We ran DFT-LDA on a (100) slab of FeB-type SiTi (film thickness 9.8 Å) and found that its work function Φ is 3.2 eV.
When a (100) slab of As<sub>3</sub>Ga<sub>3</sub>In<sub>2</sub>N<sub>2</sub> (Imm2, No. 44) (film thickness 5.8 Å) is calculated with MACE-MPA-0 (machine-learned potential), the E<sub>surf</sub> is 0.5 J/m^2.
We ran MACE-MPA-0+D3(BJ) (machine-learned potential) on ordered Bi<sub>2</sub>S<sub>1.5</sub>Se<sub>1.5</sub> (C2/m, No. 12) and found that its arithmetic mean of the Voigt and Reuss shear moduli is 16.63 GPa, its Hill-averaged Young's modulus is 43.13 GPa and its Hill-averaged Poisson ratio is 0.297.
When C<sub>2</sub>Na<sub>2</sub>Pt (P-3m1, No. 164) is calculated with DFT (r2SCAN), the calculated largest eigenvalue gap in the neighborhood of the Fermi level is 0.414 eV and the calculated energy gap between occupied and unoccupied states is 0.414 eV.
We ran DFT-LDA on Cl<sub>11</sub>Cs<sub>4</sub>GeISn (Cm, No. 8) and found that its electron effective mass is 0.52 mₑ.
When N<sub>C</sub> (next to 3 Mo and 1 Si) in C<sub>2</sub>MoSi (P6<sub>3</sub>mc, No. 186) (1 out of 16) is calculated with PET-OMat-S (machine-learned potential), the substitution energy is -1.6 eV.
We ran r2SCAN+D4 on ordered In<sub>0.5</sub>Ga<sub>0.5</sub>Se (P-3m1, No. 164) and found that its harmonic average of the effective mass of holes over crystal directions is 0.221 mₑ.
We ran DFT (PBEsol) on CGeSiSn (P3m1, No. 156) and found that its electronic DOS in a window of about ±0.2 eV centered on the Fermi energy is 0.075 states/eV per atom.
When Fe2Co4Ni (C2/m) is calculated with DFT (PBEsol), the V/N is 11 A^3/atom.
We ran RPBE on C<sub>3</sub>NbTa<sub>2</sub> (Immm, No. 71) and found that its electronic DOS in a window of about ±0.2 eV centered on the Fermi energy is 0.317 states/eV per atom.
We ran DFT (PBE) on Bi<sub>2</sub>MnV (P-3m1, No. 164) and found that its lattice parameter a is 4.199 Å, its c-axis lattice parameter is 6.025 Å, its calculated density is 9.457 g/cc, its mean distance to the closest neighbouring atom is 2.852 Å and its smallest interatomic separation is 2.850 Å.
We ran DFT (PBEsol) on Vac<sub>Nb</sub><sup>×</sup> (12-fold site) in Nb<sub>5</sub>Se<sub>4</sub> (I4/m, No. 87) (supercell size: 27 atoms) and found that its electronic DOS in a window of about ±0.4 eV centered on the Fermi energy is 0.590 states/eV per atom.